First-principles data

Within PBEsol on r2SCAN geometries, Y migration by the vacancy mechanism in HfC (space group Fm-3m) (on Hf's site, paired with a vacancy of Hf, rich limits set by the pure elements or spontaneous vacancies, ignoring other compounds) (remark: the same calculation in r2SCAN missed its lab check; a lower path may be missing; diffusion in real samples may be far faster) is found to have an activation energy of diffusion with equilibrium vacancies (Hf-rich) of 12.59 eV and an activation energy of diffusion with equilibrium vacancies (C-rich) of 11.37 eV. Within LAK ΔSCF on r2SCAN geometries, an O atom (neighbours Ga at 1.91 Å (which has 4 O), Ga at 1.92 Å (4 O), In at 2.28 Å (5 O), In at 2.38 Å (6 O)) in amorphous mixed oxide of indium, gallium and zinc in the atomic proportions 1:2:1 (pristine structure from quench run 5) (remark: not checked against measurements; a learned potential made the glass) is found to have a core-level O 1s binding-energy shift (relative to its element's mean in the defect-free film) of 0.66 eV. magnesium interstitial in amorphous Na2Si2O5 (total cell charge 0, mean over cells of the lowest-energy site) was studied in PBEsol on r2SCAN geometries (remark: not checked against measurements; a learned potential made the glass), where its solution energy (against bulk Mg) equals -0.04 eV and its solution energy (against a free Mg atom) equals -1.76 eV. Within optB88-vdW on rev-vdW-DF2 geometries, an ordered monolayer of the sulfonic acid C18H38O3S (R-SO3H → RSO3* + ½ H2, R = octadecyl) on bare TiN(100) surface (2-molecule cell, 3.2 molecules/nm²) (remark: not checked against measurements; noisy by about 0.05 eV) is found to have a work function of the uncoated surface of 3.19 eV. Within r2SCAN on HSE06 geometries, vanadium replacing Si paired with As replacing Si in 4H-SiC (4H structure, defect charge 0, electron spin 1, one hexagonal and one quasicubic Si lattice site, nearly Cs-symmetric) is found to have a net spin on all the As atoms of 0.02 electrons, a net spin on all the C atoms of 0.04 electrons, a net spin on all the Si atoms of 0.14 electrons and a net spin on all the V atoms of 1.80 electrons. The Sn_Si–S_O pair in α-quartz SiO2 (N↑ − N↓ equivalent to 1 μB at q = +3 and 0 μB at q = +2, higher-lying local minimum at q = +2) was studied in DD-r2SCAN (remark: it has rearranged away from the named sites; one charge is never the lowest (negative U); an unsure charge correction; such values missed their lab check), where its vertical emission energy if radiative (electron capture at charge +3) equals 5.70 eV, its vertical photoionization energy (electron release from charge +2) equals 8.96 eV, its vertical emission energy if radiative (hole capture at charge +2) equals 1.62 eV and its vertical photoionization energy (hole release from charge +3) equals 4.88 eV. Ruthenium atoms randomly occupying aluminum lattice sites in Ru2Al3 (space group I4/mmm) (defect concentration 5% on the Al sublattice, 3.0 per 100 sites overall, FM starting configuration) was studied in DFT-PBEsol (remark: relaxed without spin), where its shortest distance from Ru to the nearest Ru equals 2.43 Å, its shortest distance from Ru to the nearest Al equals 2.48 Å and its shortest distance from Al to the nearest Al equals 2.66 Å. Within DD-PBE0 on HSE06 geometries, Mo on Al's site in alpha-Al2O3 (space group R-3c) (charge +1, spin 1, about C1 symmetry, nucleus: Al with 6 O at 1.83 to 1.99 Å, 3.54 Å from the atom with the most spin, mean of 2 alike) is found to have a quadrupole coupling eQVzz/h of ²⁷Al of 2.84 MHz and a net spin on the atom (in its Voronoi cell) of 0.004 electrons. Within ωB97X-D3(BJ), the gas-phase protolysis Pt(MeCp)(CH3)F2 + HF → Pt(MeCp)F3 + CH4 is found to have an activation entropy at 298 K and 1 bar (from separated reactants, singlet path) of -143.2 J/(mol K) and a zero-point contribution to the activation enthalpy (from separated reactants, singlet path) of -5.8 kJ/mol. An O atom (bonded to 1 In and 2 Ga; 3.96 Å from the defect) at an O vacancy with one H 2.8 Å away (charge -1; as H on metal; the missing O was bonded to 3 Ga; the metals nearest to the vacant site are Ga at 1.5 Å, Ga at 1.7 Å, Ga at 2.2 Å, Ga at 3.2 Å and Ga at 3.3 Å) in a-In-Ga-O (cation ratio In:Ga = 1:5) was studied in DFT-r2SCAN (remark: not checked against measurements; a learned potential made the glass; metals trap two of the electrons, and in HSE06 such forms are almost never as stable as charge +1; without the cell's charged background, about 0.2 eV higher per unit of positive charge; with the core hole its sign may differ), where its initial-state O 1s binding-energy shift (relative to its element's mean in the defect-free film) equals -0.35 eV and its initial-state O 1s binding-energy shift (relative to the same atom without the defect) equals -0.01 eV. A Ga atom (bonded to 5 O; 3.91 Å from the defect) at an O vacancy (charge 0; the missing O was bonded to 2 In and 1 Ga; nearest metals Ga at 1.5 Å, In at 1.9 Å, In at 2.4 Å, In at 3.2 Å and Ga at 3.3 Å) in a-In-Ga-O (cation ratio In:Ga = 2:1) was studied in DFT-r2SCAN (remark: such values missed their lab check; a learned potential made the glass), where its quadrupole coupling C_Q of ⁷¹Ga equals 9.3 MHz and its field-gradient asymmetry η equals 0.87. A surface Hf atom (bonded to 6 O and H, and to C of the adsorbate; 1.8 Å below the adsorbate-free surface's top heavy atom) beside intact adsorbed AlHMe2 on hydroxyl-covered monoclinic HfO2(-111) with OH densities of 2.3 nm⁻² (terminal) and 2.3 nm⁻² (bridging) (coverage = 0.76/nm2) was studied in HSE06 ΔSCF on r2SCAN+rVV10 geometries (remark: its lab check passed, but had no case like this; its calibration, in a metal, may not carry over; a bond of the surface opens; less sure for a transition metal in a compound), where its core-level Hf 4f7/2 binding energy (from the vacuum level of the adsorbate-free surface, calibrated to one measured line) equals 21.42 eV.